Simulation summary

* Al on B's site beside a vacancy of N in free-standing monolayer h-BN: HSE06 (remark: such sites, shapes and spins missed their lab check) Al–N bond length to the nearest neighbor (q = -1) 1.83 Å, net Bader charge of Al in the -1 charge state 2.30 e
* α-cristobalite SiO2(101) with 4.9 single silanols per nm², surface O atom (bonded to Si, and to Mo of the adsorbate; 0.1 Å above the adsorbate-free surface's top heavy atom) beside the adsorbed product of the step O-MoOCl3* + H2S → O-MoOCl2(SH)* + HCl (earlier: MoOCl4 binds at O-H and loses Cl as HCl), coverage 0.61 per nm²: HSE06 ΔSCF on r2SCAN+rVV10 geometries (remark: its lab check passed, but had no case like this; the product may have lower forms; less sure, as electrons probably drifted into a level that the hole pulls down) O 1s BE (vs. E_vac of the adsorbate-free surface, one-point calibration to experiment) 538.08 eV, XPS chemical shift of O 1s from the substrate component 0.12 eV